With r²SCAN, we obtain for an O atom (bonded to 2 Ga and 1 Zn; 2.90 Å from the defect) at an O vacancy (charge 0; the missing O was bonded to 3 Ga; nearest metals Ga at 1.4 Å, Ga at 1.6 Å, Ga at 2.3 Å, Zn at 3.2 Å and Ga at 3.3 Å) in amorphous Ga-Zn mixed oxide with a molar Ga-to-Zn ratio of 2:1 (remark: not checked against measurements; a learned potential made the glass; with the core hole its sign may differ) an initial-state O 1s core-level binding energy shift relative to the O average in the defect-free film of 0.01 eV and a change in the atom's initial-state O 1s binding energy on introducing the defect of 0.01 eV.

With HSE, we obtain for Na₂Ca₂Ta₃O₁₀ [I4/mmm] (r2SCAN structure) a ballistic conductance per unit area across the (001) plane of 0.0006130 ×10¹⁵ S/m², a ballistic conductance per unit area across the (100) plane of 0.188 ×10¹⁵ S/m², a ballistic conductance per unit area across the (110) plane of 0.193 ×10¹⁵ S/m², a ballistic conductance per unit area across the (101) plane of 0.186 ×10¹⁵ S/m² and a ballistic conductance per unit area across the (111) plane of 0.192 ×10¹⁵ S/m².

With optB86b-vdW on r²SCAN geometries, we obtain for Cu dissolved in Ta₂C [P3̄m1] (rich limits set by the pure elements or spontaneous vacancies, ignoring other compounds) (remark: the same calculation in r2SCAN missed its lab check) an equilibrium E_a for Ta-vacancy-assisted diffusion from the ground-state site, Ta-rich of 7.66 eV and an equilibrium activation energy for diffusion by the Ta vacancy mechanism, relative to its most stable site (C-rich limit) of 6.67 eV.

With GGA-PBEsol, we obtain for Y-doped monoclinic HfO₂ (P21/c) with Y on 6.25% of cation sites and charge-compensating vacancies on 1.56% of O sites (clamped to the polar phase's (001) plane at -2% biaxial strain, in its own lowest orientation, one quasi-random Hf30Y2O63 cell) (remark: not checked against measurements) a shortest cell edge in the pseudocubic setting of 4.932 Å, an intermediate pseudocubic lattice constant of 5.136 Å and a longest pseudocubic axis of 5.363 Å.

Calculations on an O atom (bonded to 1 Ga and 3 Zn; 3.18 Å from the defect) at interstitial H (charge -1; as a hydroxyl; nearest metals Zn at 2.3 Å, Zn at 2.4 Å, Ga at 2.5 Å, Zn at 2.5 Å and Zn at 2.6 Å) in amorphous Ga-Zn oxide (Ga:Zn = 1:5) with LAK on r²SCAN geometries (remark: such values missed their lab check; a learned potential made the glass; it may ionize in a larger cell; metals trap two of the electrons, and in HSE06 such forms are almost never as stable as charge +1; includes a lasting rearrangement of the glass) yield an electric quadrupole coupling constant C_Q of the O-17 nucleus of -3.32 MHz.

With HSE, we obtain for Al on Si's site next to a vacancy of N in beta-Si3N4 [P63/m] (charge -1, spin 1/2, on the N site with 3 Si at a mean 1.73 Å, about Cs symmetry, nucleus: N with 3 Si at 1.72 to 1.75 Å, 4.55 Å from the atom with the most spin) a p contribution to the site's PAW-sphere spin magnetisation of 0.052 electrons.

Calculations on CHC adlayer on Al-terminated Al₃Ta(110) (1.4 nm² cell) with RPBE//rev-vdW-DF2 (remark: not checked against measurements; the surface itself rearranges; may be far too high, as forms that rebuild the surface were set aside) yield an E_f per adsorbate at 10.8 nm⁻² (average, referenced to CH₄(g) and H₂(g)) of 4.29 eV.

Calculations on the etch step (*Ge)(*GeH)GeF2 + F2(g) → (*Ge)GeF3 + *GeHF (F2 breaking the Ge-Ge chain bond; once the site has reacted with 1 HF) on Ge(110), with one H on each top Ge atom (1.36 nm² cell) with RPBE//r²SCAN+rVV10 (remark: not checked against measurements) yield a reaction energy from separated reactants to product of -4.83 eV and a relative energy of the product at the best site found (separated reactants as zero) of -5.06 eV.

Calculations on gaseous triplet CuH(CH3O)Cl with ωB97X-D3(BJ) (remark: a species has a lower, rearranged form; a species is a high-lying triplet, not what would really form) yield a molecular dipole moment of 5.11 D.

With optB88-vdW//rev-vdW-DF2, we obtain for the reaction TiCpCl3* → TiCpCl2* + Cl* on Si-terminated C54-TiSi2(111) precovered with 18.4 Si per nm² (1.36 nm² cell) (remark: the same calculation in rev-vdW-DF2 missed its lab check on clean surfaces' barriers; the surface itself rearranges; the layer rearranges into a lower form than its reference; the layer is metastable; only an estimate, as no saddle converged; a reactant or product has no intact minimum) a transition-state energy relative to the gas-phase reactant of -1.35 eV and an E_TS(covered) − E_TS(clean), both relative to the gas phase of -1.16 eV.

Calculations on the gas-phase reaction Ru(CO)4(PMe3) → Ru(CO)3(PMe3) + CO with CCSD(T)//PBE0-D3(BJ) yield a bond dissociation enthalpy (BDE) at 298 K of 138.0 kJ mol⁻¹.

Calculations on an O atom (neighbours In at 2.08 Å (which has 5 O), In at 2.11 Å (6 O), In at 2.16 Å (5 O)) in amorphous In-Ga-Zn oxide (In:Ga:Zn = 3:1:1) (defect-free, quenched sample 3, 1 eV broadening, energy scale calibrated to ZnO's measured peak) with r²SCAN with half a core hole (remark: not checked against measurements; a learned potential made the glass) yield a σ_peak (O K-edge absorption, 1st of 3 peaks) of 0.96 Mb, an absolute height of the 2nd of 3 peaks in the oxygen K-edge absorption spectrum of 1.32 Mb and a maximum cross-section of the 3rd of 3 peaks in the O K-edge absorption spectrum of 0.43 Mb.